Simulation summary

* CaPd6Ga12 [R-3m]: r²SCAN distance between nearest gallium atoms 2.49 angstrom, shortest Pd–Ga bond length 2.50 angstrom, shortest Ca–Ga bond length 3.20 angstrom
* MnPdAu2 [P4/mmm]: r²SCAN shortest Mn–Au bond length 2.83 angstrom, shortest Pd–Au bond length 2.83 angstrom
* RbNaInI6 [P1]: r2SCAN+rVV10 shortest In–I bond length 2.72 angstrom, shortest Na–I bond length 3.09 angstrom, shortest Rb–I bond length 3.76 angstrom
* AgYAs2 [Pnma]: r²SCAN distance between nearest arsenic atoms 2.57 angstrom, shortest Ag–As bond length 2.78 angstrom, shortest Y–As bond length 2.95 angstrom
* Co5Fe3 [Fmmm]: r²SCAN distance between nearest cobalt atoms 2.45 angstrom, shortest Fe–Co bond length 2.45 angstrom
* In2Zr4CO [P-3m1]: r²SCAN shortest Zr–C bond length 2.29 angstrom, shortest Zr–O bond length 2.31 angstrom, shortest Zr–In bond length 3.10 angstrom
* Mn6ZrSi6 [P6/mmm]: r²SCAN distance between nearest silicon atoms 2.43 angstrom, shortest Mn–Si bond length 2.44 angstrom, shortest Zr–Si bond length 2.72 angstrom
* OsCs2Br6 [Fm-3m]: r2SCAN+rVV10 shortest Os–Br bond length 2.50 angstrom, shortest Cs–Br bond length 3.74 angstrom
* K2NaAlBi2 [Ibam]: r2SCAN+rVV10 shortest Al–Bi bond length 2.83 angstrom, shortest Na–Bi bond length 3.18 angstrom, shortest K–Bi bond length 3.56 angstrom
* C13H16S5 [P2_1]: r2SCAN+rVV10 shortest C–H bond length 1.09 angstrom, distance between nearest carbon atoms 1.36 angstrom, shortest C–S bond length 1.66 angstrom
* PuCaTe2 [P-3m1]: r2SCAN+rVV10 shortest Pu–Te bond length 3.15 angstrom, shortest Ca–Te bond length 3.16 angstrom
* Sn2Al3CuY3 [P-62m]: r²SCAN shortest Cu–Al bond length 2.68 angstrom, shortest Y–Cu bond length 2.82 angstrom, shortest Al–Sn bond length 2.92 angstrom
* CoPd3 [Imm2]: r²SCAN shortest Co–Pd bond length 2.63 angstrom
* AuCoY2 [Amm2]: r²SCAN shortest Co–Au bond length 2.76 angstrom, shortest Y–Co bond length 2.94 angstrom, shortest Y–Au bond length 2.95 angstrom
* (H3O)Ga(H5O2)F5·2H2O [Pc]: r2SCAN+rVV10 shortest O–H bond length 0.98 angstrom, shortest H–F bond length 1.52 angstrom, shortest Ga–F bond length 1.87 angstrom
* La7Ir5In6Ge3 [P-6]: r²SCAN shortest Ir–Ge bond length 2.51 angstrom, shortest Ir–In bond length 2.78 angstrom, shortest La–Ir bond length 3.02 angstrom, shortest La–Ge bond length 3.15 angstrom
* Sc3Pd4In4 [Immm]: r²SCAN shortest Pd–In bond length 2.74 angstrom, shortest Sc–Pd bond length 2.82 angstrom
* La7Te [Cmcm]: r²SCAN shortest La–Te bond length 3.28 angstrom, distance between nearest lanthanum atoms 3.60 angstrom
* Pd2RhCa5 [Pbam]: r²SCAN shortest Ca–Rh bond length 2.75 angstrom, shortest Ca–Pd bond length 3.01 angstrom
* Sn3TiSr [P6_3/mmc]: r²SCAN shortest Ti–Sn bond length 2.80 angstrom, shortest Sr–Sn bond length 3.49 angstrom
* InCuRhMg [F-43m]: r²SCAN shortest Mg–Cu bond length 2.73 angstrom, shortest Mg–Rh bond length 2.73 angstrom, shortest Rh–In bond length 2.73 angstrom
* Sn2Pt4La [I4/mcm]: r²SCAN shortest Pt–Sn bond length 2.67 angstrom, shortest La–Pt bond length 3.16 angstrom
* Zn3RhSc2 [R-3m]: r²SCAN distance between nearest zinc atoms 2.55 angstrom, shortest Rh–Zn bond length 2.62 angstrom, shortest Sc–Rh bond length 2.99 angstrom
* VSr3N3 [P6_3/m]: r²SCAN shortest V–N bond length 1.80 angstrom, shortest Sr–N bond length 2.60 angstrom